* AlInN6Sr6 (space group P-6, No. 174): PBE+D3(BJ) (remark: doubtful) hole mass (harmonic mean over directions) 1.593 m_e
* KLiNbO6Ta (space group F-43m, No. 216): MS2 (remark: doubtful) hole mass (harmonic mean over directions) 1.544 m_e
* Hf2N8PbSi3 (space group C2, No. 5): DFT (PBE) hole mass (harmonic mean over directions) 1.872 m_e
* Al3N5ScY (space group Cm, No. 8): DFT (PBEsol) hole mass (harmonic mean over directions) 0.577 m_e
* S3SeSn2 (space group Cm, No. 8), 2D slab, 2 layers: PBE+D3 hole mass (harmonic mean over directions) 0.455 m_e
* BaMoO8Sr2Ti (space group R3m, No. 160): DFT (PBEsol) (remark: doubtful) hole mass (harmonic mean over directions) 1.562 m_e
* Mo4S6SeTe, 2D slab: WC hole mass (harmonic mean over directions) 2.803 m_e
* SnGe4STe4 (space group R3m): DFT (r2SCAN) hole mass (harmonic mean over directions) 0.063 m_e
* O8Ti3V (space group Cm, No. 8): DFT (PBE) (remark: doubtful) hole mass (harmonic mean over directions) 4.346 m_e
* AsO4P (space group Pnma, No. 62), 2D slab, 1 layer: GLLB-SC (remark: doubtful) hole mass (harmonic mean over directions) 5.085 m_e
* In3GaSe4 (space group P3m1): rev-vdW-DF2 (remark: doubtful: the gap is so narrow that the bands may be inverted) hole mass (harmonic mean over directions) 0.090 m_e
* Tl2O (space group R-3m), sheet, 1 layer: rVV10 hole mass (harmonic mean over directions) 0.237 m_e
* α-quartz silicon dioxide: WC (remark: doubtful) hole mass (harmonic mean over directions) 3.196 m_e
* GeSb4SnTe8 (space group C2/m, No. 12): GLLB-SC hole mass (harmonic mean over directions) 0.050 m_e
* CdI2-type hafnium disulphide, 2D slab, 2 layers: PBE+D3(BJ) hole mass (harmonic mean over directions) 0.260 m_e
* CaCdSi2O6 (space group C2/c): PW91 hole mass (harmonic mean over directions) 2.322 m_e
* Bi2SSb2SeTe4 (space group Cm, No. 8): PBE+D3(BJ) hole mass (harmonic mean over directions) 0.099 m_e
* BiLiNaO6V (space group R3, No. 146): AM05 (remark: doubtful) hole mass (harmonic mean over directions) 1.964 m_e
* In2SeS (space group R3m), sheet, 2 layers: DFT (LDA) (remark: doubtful) hole mass (harmonic mean over directions) 2.922 m_e
* MgSn3O4 (space group P21/m): WC hole mass (harmonic mean over directions) 2.577 m_e
* Cu8O2SSe (space group F-43m, No. 216): AM05 hole mass (harmonic mean over directions) 0.436 m_e, highest zone-centre vibration of the computed cell 650.5 cm⁻¹
* GeN8Si5 (space group I-4, No. 82): DFT (PBEsol) (remark: doubtful) hole mass (harmonic mean over directions) 1.370 m_e
* La4AlGa3O12 (space group R-3): DFT (PBEsol) (remark: doubtful) hole mass (harmonic mean over directions) 1.702 m_e
* Al2LaO6Y (space group R32, No. 155): DFT (r2SCAN) (remark: doubtful) hole mass (harmonic mean over directions) 1.016 m_e